Compound & Space group & Functional & Remark & Result & measured \\
\hline
GeSbSe & C2/m & r2SCAN+rVV10 & - & net magnetic moment 0.00 μB/atom & - \\
(100)-oriented BaSn$_{3}$S$_{4}$ surface & P2$_{1}$/m & r2SCAN+rVV10 & - & ionization energy 5.14 eV & - \\
YCo$_{3}$B$_{2}$ & P6/mmm & r2SCAN & - & formation energy -0.40 eV/atom & - \\
sulfur & R$\bar{3}$ & r2SCAN+rVV10 & - & shear modulus 9 GPa; Young's modulus 23 GPa & S (Fddd): Young's modulus = 19.5 GPa; S (amorphous, glassy): shear modulus = 2.1 GPa (273 K) \\
PrYO$_{3}$ & Pnma & r2SCAN+U & - & formation energy -3.78 eV/atom & - \\
HoCuAl & P$\bar{6}$2m & r2SCAN & - & volume 18.6 Å³/atom & - \\
Ca$_{3}$Pd$_{7}$B$_{2}$ & R$\bar{3}$m & r2SCAN & - & density 7.41 g/cm³; energy above competing phases 22 meV/atom; cohesive energy 4.60 eV/atom; states at Fermi level 0.19 per eV per atom & - \\
TiSbTe & Immm & r2SCAN+rVV10 & - & bulk modulus 82 GPa & - \\
(20$\bar{1}$)-oriented TlCr$_{3}$S$_{5}$ surface & C2/m & r2SCAN & may be polar & surface energy 0.54 J/m2 & - \\
Ba$_{2}$Rh$_{3}$Sn$_{5}$ & Ibam & r2SCAN & - & formation energy -0.62 eV/atom & - \\
cyanuric chloride & C2/c & G₀W₀@r2SCAN & - & calculated least direct gap by G0W0 with spin-orbit coupling 6.85 eV; calculated excess of the least direct gap over the band gap by G0W0 with spin-orbit coupling 0.22 eV & - \\
Li$_{8}$Fe$_{4}$O$_{11}$ & P1 & PBE0 & - & largest atomic moment 3.96 μB; magnetisation 0.00 T; lead of parallel spins over the best other order -24 meV per magnetic atom & - \\